First-principles data

| Compound | Symmetry | Case | Functional | Remark | Result | experiment |
|---|---|---|---|---|---|---|
| PbMgLi2(0001) surface | P6_3/mmc | 8.6 Å film | r2SCAN+D3(BJ) | doubtful: it includes the strain energy of another functional's geometry | γ_surf 0.45 J/m^2 | - |
| Re3S4Cl | P-1 | 2D sheet, 2 layers | HSE06@PBE | - | theoretical energy gap 2.10 eV | - |
| orthorhombic perovskite magnesium metagermanate(100) surface | - | 10.3 Å film | PBEsol+D3(BJ) | - | ionization energy 6.27 eV | - |
| β-elemental tin(100) surface | - | 11.6 Å film | r2SCAN+SOC | - | E_vac − EF 4.12 eV | work function = 4.4 eV ((100) face) |